We ran HISS on a Si vacancy near the interface of SiO2 on Si0.75Ge0.25(110) strained to Si (2.9 Å into the Si0.75Ge0.25 from interface 1, at a site bonded to 2 Ge + 2 Si, Fermi level at the VBM of Si0.75Ge0.25, against Si) (remark: one site in one model; not checked against measurements) and found that its defect formation energy in charge state -2 is 5.35 eV.

When C_i near the interface of nitrided SiO₂ with polar-face 4H-SiC (5.9 Å into the 4H-SiC from interface 1, the Si face, (0001), of 4H-SiC against nitrided SiO2, bonded to 1 C + 2 Si at charge +2, bonded to 1 C + 3 Si at charge -2, Fermi level at the VBM of 4H-SiC, against graphite) is calculated with HISS (remark: one site in one model; its rebonding leaves an atom further out short of a bond; not checked against measurements), the defect formation energy in charge state -1 is 9.39 eV and the defect formation energy in charge state -2 is 12.36 eV.

We ran rev-vdW-DF2 on SiH₃ adsorbed on the silicon-terminated (112) face of tetragonal MoSi₂ already covered with 4.8 chlorine atoms per square nanometer (supercell area of 1.24 nm²) (remark: this method missed its lab check on clean surfaces; the surface itself rearranges; the layer rearranges into a higher form than its reference, and a lower one may exist) and found that its formation energy ΔEf with respect to gaseous SiH₄ and H₂ is -0.29 eV and its adsorption energy difference from the bare surface (positive if weaker) is 0.50 eV.

When [Ir(cyclo-CCHCHCHCH)(CO)₂] adsorbed on the (100) surface of iridium is calculated with optB88-vdW//rev-vdW-DF2 (remark: the same calculation in rev-vdW-DF2 missed its lab check; an adsorbate's ring lies on the surface, and has nearly left its metal), the formation energy (reference phases: Ir(s), CH₄(g), H₂O(g), H₂(g)) is 5.65 eV.